Q: What does HSE06 give for a complex of Ga-site Ca and O-site Cl in monoclinic Ga2O3 (charge +1, spin 1/2, on the O site with 3 Ga at a mean 1.91 Å and the Ga site with 6 O at a mean 2.00 Å, about C1 symmetry, nucleus: O with 2 Ga at 1.91 to 2.07 Å and 1 Ca at 2.36 Å, with the most spin)?
A: The isotropic ¹⁷O hyperfine coupling a is -52.1 MHz, the axial ¹⁷O hyperfine coupling b (A∥ = a + 2b) is -129 MHz, the quadrupole coupling eQVzz/h of ¹⁷O is -14.2 MHz, the field-gradient asymmetry η is 0.56, the net spin on the atom (in its Voronoi cell) is 0.873 electrons and the net s spin on the atom (in its PAW sphere) is 0.013 electrons.

Q: What does r2SCAN on HSE06 geometries give for a complex of Hf-site Sc and a Li interstitial in m-HfO2 (charge +1, spin 1/2, about C1 symmetry, nucleus: O with 3 Hf at 2.04 to 2.16 Å, 2.73 Å from the atom with the most spin) (remark: in a test radical the isotropic part was over 25% off the all-electron value)?
A: The isotropic ¹⁷O hyperfine coupling a is -14.9 MHz and the axial ¹⁷O hyperfine coupling b (A∥ = a + 2b) is -14.0 MHz.

Task: estimate the HSE06 result for Ni on Zr's site in monoclinic ZrO2 (space group P21/c) (charge +2, spin 1, about C1 symmetry, nucleus: O with 3 Zr at 2.03 to 2.21 Å, 2.79 Å from the atom with the most spin) (remark: a lower, rearranged state exists).
Answer: isotropic ¹⁷O hyperfine coupling a -4.11 MHz, axial ¹⁷O hyperfine coupling b (A∥ = a + 2b) -3.40 MHz, net spin on the atom (in its Voronoi cell) 0.040 electrons, net s spin on the atom (in its PAW sphere) 0.001 electrons and net p spin on the atom (in its PAW sphere) 0.037 electrons

Task: estimate the DD-PBE0 on HSE06 geometries result for Y on Al's site next to Y on Al's site in α-Al2O3 (space group R-3c) (charge +2, spin 1, about C1 symmetry, nucleus: O with 4 Al at 1.88 to 2.02 Å, 2.46 Å from the atom with the most spin).
Answer: isotropic ¹⁷O hyperfine coupling a -7.87 MHz, axial ¹⁷O hyperfine coupling b (A∥ = a + 2b) -8.11 MHz, quadrupole coupling eQVzz/h of ¹⁷O -1.29 MHz and net spin on the atom (in its Voronoi cell) 0.090 electrons

Q: What does PBEsol on HSE06 geometries give for a complex of O-site F and a vacant Mg site in rock-salt MgO (charge +1, spin 1, about Cs symmetry, nucleus: O with 6 Mg at 2.06 to 2.14 Å, 2.94 Å from the atom with the most spin, mean of 3 alike) (remark: HSE06, which gave the structure, may spread the hole too far)?
A: The isotropic ¹⁷O hyperfine coupling a is -0.55 MHz, the axial ¹⁷O hyperfine coupling b (A∥ = a + 2b) is -3.06 MHz, the quadrupole coupling eQVzz/h of ¹⁷O is -0.69 MHz and the net spin on the atom (in its Voronoi cell) is 0.041 electrons.

Task: estimate the r2SCAN on HSE06 geometries result for a complex of Si-site C and Si-site Hf in α-quartz SiO2 (charge +1, spin 1/2, about C1 symmetry, nucleus: O with 1 Si at 1.68 Å, with the most spin) (remark: in a test radical the isotropic part was over 25% off the all-electron value).
Answer: isotropic ¹⁷O hyperfine coupling a -96.4 MHz and axial ¹⁷O hyperfine coupling b (A∥ = a + 2b) -130 MHz

Q: What does HSE06 give for Hf-site Pt in ordered Hf0.5Zr0.5O2 (space group Pc, #7) (polar orthorhombic phase, Hf and Zr in alternate (001) planes, charge -1, spin 1/2, about C1 symmetry, nucleus: O with 1 Pt at 2.07 Å, 2 Zr at 2.18 to 2.27 Å and 1 Hf at 2.26 Å, 2.07 Å from the atom with the most spin)?
A: The isotropic ¹⁷O hyperfine coupling a is -8.15 MHz, the axial ¹⁷O hyperfine coupling b (A∥ = a + 2b) is -2.35 MHz, the quadrupole coupling eQVzz/h of ¹⁷O is -4.48 MHz, the field-gradient asymmetry η is 0.29, the net spin on the atom (in its Voronoi cell) is 0.011 electrons and the net s spin on the atom (in its PAW sphere) is 0.001 electrons.

Q: What does PBEsol on HSE06 geometries give for a complex of O-site N and a vacant Y site in cubic Y2O3 (charge 0, spin 1, on the Y site with 6 O at a mean 2.28 Å, about C1 symmetry, nucleus: O with 4 Y at 2.29 to 2.31 Å, 3.06 Å from the atom with the most spin)?
A: The isotropic ¹⁷O hyperfine coupling a is -1.81 MHz, the axial ¹⁷O hyperfine coupling b (A∥ = a + 2b) is -1.54 MHz, the quadrupole coupling eQVzz/h of ¹⁷O is 0.93 MHz and the net spin on the atom (in its Voronoi cell) is 0.019 electrons.